In on S's site in free-standing monolayer 1T-SnS2 | HSE06 hybrid DFT (remark: the same atoms are lower as another defect; such sites, shapes and spins missed their lab check) | height of the In atom above the outermost atomic plane (q = 0) 1.59 Å | In Bader charge, charge state 0 0.65 e | total spin magnetization for charge state -1 0.0 Bohr magnetons | shortest In–S interatomic distance at charge -1 2.90 Å | height of the In atom above the outermost atomic plane (q = -1) 1.35 Å | In Bader charge, charge state -1 0.59 e
gaseous ZnEt2(OMe2), name: (dimethyl ether)diethylzinc | binary-encounter-Bethe (BEB) theory on G0W0 levels//ωB97X-D3(BJ) (remark: not checked against measurements) | total electron ionization cross section at 10 eV 0.368 Å² | total electron ionization cross section at 12 eV 1.09 Å² | total electron ionization cross section at 15 eV 3.42 Å² | total electron ionization cross section at 20 eV 8.35 Å² | total electron ionization cross section at 30 eV 15.8 Å² | total electron ionization cross section at 50 eV 22.1 Å²
wurtzite aluminum nitride, Hf(Al)–H(i) center, charge -1, spin 1/2, about C1 symmetry, nucleus: Al with 4 N at 1.87 to 1.92 Å, 2.97 Å from the atom with the most spin | HSE06 hybrid DFT (remark: the isotropic part lacks core polarization) | aluminum-27 A-tensor principal value closest to zero 3.09 MHz | intermediate-magnitude principal value of the ²⁷Al hyperfine tensor 3.14 MHz | ²⁷Al principal hyperfine constant Aii (largest in magnitude) 26.9 MHz
gaseous MoO2(OMe)2, name: dimethoxodioxomolybdenum | binary-encounter-Bethe (BEB) theory on G0W0 levels//ωB97X-D3(BJ) (remark: not checked against measurements) | Maxwellian electron-impact ionization rate coefficient at Te = 2 eV 2.2e-16 m³/s | Maxwellian electron-impact ionization rate coefficient at Te = 3 eV 2.2e-15 m³/s | Maxwellian electron-impact ionization rate coefficient at Te = 5 eV 1.7e-14 m³/s | Maxwellian electron-impact ionization rate coefficient at Te = 10 eV 1e-13 m³/s
reaction Ru(EtCp)(dmpd)* → Ru(CH3C(CH)CHC(CH2)CH3)(EtCp)* + H* on Ru(10-15) precovered with 1.2 dmpd per nm², 1.69 nm² cell, dmpd: 2,4-dimethylpentadienyl | RPBE//rev-vdW-DF2 (remark: the reactant is unbound in this method, so this means little) | intrinsic activation energy of the surface step, from the adsorbed reactant 0.18 eV
monoclinic HfO2 (space group P21/c), Nb on Hf's site next to Si on Hf's site, charge -1, spin 1, about C1 symmetry, nucleus: Nb with 7 O at 2.10 to 2.31 Å, part of the defect and with the most spin | DD-PBE0 on HSE06 geometries (remark: transition-metal guests' couplings missed their lab check; much of the isotropic part may be the PAW potential's error; the PAW potential put a test molecule's isotropic part far off; the orbital term is left out, and may be large) | isotropic hyperfine parameter a(⁹³Nb) -228 MHz
MoSi2(112) surface reaction SiHCl3* → SiHCl2* + Cl* (tetragonal structure, Si-terminated slab, 8.1 at./nm² of preadsorbed Cl), 1.24 nm² cell | r2SCAN+rVV10//rev-vdW-DF2 (remark: the same calculation in rev-vdW-DF2 missed its lab check on clean surfaces' barriers; the layer has a lower arrangement that the search missed; the surface itself rearranges; the layer rearranges into a higher form than its reference, and a lower one may exist; may include a further rebuilding of the surface; it binds differently on the clean surface) | ΔEa,app (covered − clean), with gas-phase reference states 2.31 eV
pristine Mo(110), surface Mo atom (bonded to 10 Mo, and to I of the adsorbate; level with the adsorbate-free surface's top heavy atom; one of 2 alike) beside intact adsorbed HI, coverage 0.89 per nm² | r2SCAN+rVV10 (remark: at best metastable, as a reacted form is lower) | Mo-Mo bond length (min) 2.68 Å | upper end of the Mo–Mo bond-length range 3.16 Å | Mo–I(ads) bond length 2.84 Å
hexagonal lanthana (space group P-3m1, no. 164), Mn(La) defect, charge 0, spin 2, about C1 symmetry, nucleus: La with 7 O at 2.35 to 2.73 Å, 3.38 Å from the atom with the most spin, mean of 2 alike | HSE06 hybrid DFT | atomic spin population (Voronoi partitioning) 0.002 electrons | f-orbital spin population in the atom's PAW sphere 0.001 electrons
bilayer of SnSSe (S-Sn-Se from the bottom) on SnSSe (Se-Sn-S from the bottom) in AcB BaC stacking, sites lettered from the bottom, anions in capitals | HSE06-D3(BJ) on r2SCAN+rVV10 geometries (remark: not checked against measurements; sensitive to the layer spacing, which this method didn't relax) | energy above the AcB CbA stacking 107.60 meV per unit cell
2H-WS2 (P63/mmc) with N on 1% of the S sites (3.7×10²⁰ cm⁻³), bulk layered crystal, periodic array of neutral dopants, at the undoped r2SCAN+rVV10 lattice, no spin-orbit coupling | TASK on r2SCAN+rVV10 geometries (remark: the same calculation in HSE06 missed its lab check) | optical effective mass along c of the undoped host in the rigid-band approximation at the same hole concentration 0.768 m₀ | optical effective mass in the plane normal to c of the pure host with the Fermi level rigidly shifted to give the same hole density 0.651 m₀
alpha-gallium nitride, Be(Ga)–Sc(Ga) center, net spin 1 μB at charge 0 and 0 μB at charge -1 | HSE06 + one-dimensional multiphonon theory (remark: from an extrapolated curve; near or past the s-wave limit, so it only shows fast capture; such values missed their lab check badly, and real capture can be far faster) | hole-capture cross section of the -1 charge state at room temperature, direct multiphonon process 4.4e-14 cm² | hole-capture cross section of the -1 charge state at 150 K, direct multiphonon process 2.7e-14 cm² | hole-capture cross section of the -1 charge state at 450 K, direct multiphonon process 5.6e-14 cm² | direct multiphonon hole capture coefficient at room temperature for the defect in charge state -1 4.4e-07 cm³/s | activation energy of the hole capture cross section near 300 K for charge state -1 0.02 eV
P vacancy point defect near the junction of InP(001) and In0.5Ga0.5As lattice-coherent with it in the plane, 2.3 Å into the InP from interface 1 | HSE06 hybrid DFT (remark: one site in one model; shallow levels aren't counted) | charge state stable throughout the band gap of In0.5Ga0.5As 1 e
reaction Cu(P(CH3)3)(Cp)* → Cu(Cp)* + P(CH3)3* on Al-terminated θ-CuAl2(001) precovered with 15.9 Al per nm², 1.83 nm² cell | harmonic transition-state theory on rev-vdW-DF2 (remark: this method missed its lab check on clean surfaces' barriers; an adsorbed state may be short-lived; may be too fast, as any rise to the separated fragments isn't counted) | log10 of the forward rate constant in s⁻¹ at 200 °C 8.2 | log10 of the forward rate constant in s⁻¹ at 300 °C 9.0 | log10 of the forward rate constant in s⁻¹ at 400 °C 9.6
amorphous InGaZn4O7 with an amorphous Al2O3 overlayer, Zn atom (bonded to 3 O at 1.95 to 2.15 Å and 1 C at 2.13 Å; bonded to the added C; 2.0 Å into the amorphous InGaZn4O7 from the interface) at C on O's site with added H (charge 0; spin moment 1 μB; 1.4 Å into the amorphous InGaZn4O7 from the interface) in a stack | r2SCAN ΔSCF on HSE06 geometries (remark: atoms' shifts narrowly missed their lab check; one small model of the interface; the mean of any spin-split line; includes a wider rearrangement of the stack; atoms move off their sites) | ΔEB(Zn 2p) referenced to the average line position inside the a-InGaZn4O7 layer without the defect 0.14 eV
RhAl (rhodium aluminide) (space group Pm-3m, no. 221), Mg randomly substituted for Al, 6.1 per 100 lattice sites, or 12% of the Al sites | LDA on PBEsol geometries | electronic density of states at the Fermi energy, N(EF) 0.13 states/(eV atom)